DFT-PBEsol predicts that orthorhombic C1 Mo2 N1 Ru2 (Imm2) has a density of electronic states g(E) within roughly 0.2 eV on either side of the Fermi level of 0.663 states/eV per atom, a polarization-averaged intraband plasma energy of 3.719 eV and a bulk resistivity × MFP, directional mean of 11.54 10⁻¹⁶ Ω m². DFT-HSE06 gives rhombohedral Cs1 La1 O2 (R-3m) a theoretical electronic band gap of 3.99 eV.